Q: What does LDA give for a sheet of monoclinic TiVS4 (P2/m, no. 10) (2 ML) (remark: doubtful)?
A: The WF is 5.89 eV.

Q: What does PBE give for a (100)-oriented surface of orthorhombic ordered PdGe0.5Si0.5 (Pmn2_1, no. 31) (slab thickness = 3.5 Å)?
A: The WF is 4.72 eV.

Task: estimate the PBEsol result for a (110)-oriented surface of B1 PbSe (slab thickness = 6.5 Å).
Answer: WF 4.47 eV

Task: estimate the PBE result for a (100)-oriented surface of orthorhombic CoNiSi2 (Pmn2_1, no. 31) (slab thickness = 7.9 Å).
Answer: WF 4.62 eV